## β-MoB [Cmcm]
DFT-r2SCAN results
width of the hyperbolic range of photon energy: 0.00 eV
chroma C*: 4
lightness L*: 80
redness a*: 2
yellowness b*: 4
least plasma energy over polarisations: 6.11 eV

## BaAgIn2Sn [I4mm]
DFT-r2SCAN results
width of the hyperbolic range of photon energy: 0.41 eV
chroma C*: 6
lightness L*: 81
redness a*: 4
yellowness b*: -4
least plasma energy over polarisations: 1.72 eV

## Nb2Te [P4/nmm]
DFT-r2SCAN results
width of the hyperbolic range of photon energy: 0.00 eV
chroma C*: 7
lightness L*: 76
redness a*: 3
yellowness b*: 6
least plasma energy over polarisations: 1.37 eV

## SrZr4Te8 [C2/m]
r2SCAN+rVV10 results
width of the hyperbolic range of photon energy: 0.39 eV
chroma C*: 10
lightness L*: 54.3
redness a*: 10
yellowness b*: 2
least plasma energy over polarisations: 0.43 eV

## ScRhP [Pnma]
r2SCAN+rVV10 results
width of the hyperbolic range of photon energy: 0.00 eV
chroma C*: 4
lightness L*: 73
redness a*: 4
yellowness b*: -2
least plasma energy over polarisations: 2.08 eV

## Sc2InS [R-3m]
r2SCAN+rVV10 results
width of the hyperbolic range of photon energy: 0.00 eV
chroma C*: 10
lightness L*: 79
redness a*: -1
yellowness b*: 10
least plasma energy over polarisations: 3.12 eV

## V13Re2 [P-1]
DFT-r2SCAN results
width of the hyperbolic range of photon energy: 0.00 eV
chroma C*: 3
lightness L*: 79.2
redness a*: -1
yellowness b*: 3
least plasma energy over polarisations: 4.59 eV

## Sr2ZnAl [Amm2]
DFT-r2SCAN results
width of the hyperbolic range of photon energy: 0.33 eV
chroma C*: 12
lightness L*: 72
redness a*: 10
yellowness b*: -7
least plasma energy over polarisations: 2.17 eV